DFT results

According to PBEsol, nickel diffusion in bulk body-centered cubic tungsten (remark: the same calculation in r2SCAN missed its lab check) has a migration barrier of the pair of substitutional Ni and a vacancy on W sites of 1.58 eV and a migration barrier of the Ni interstitial or interstitialcy of 0.10 eV.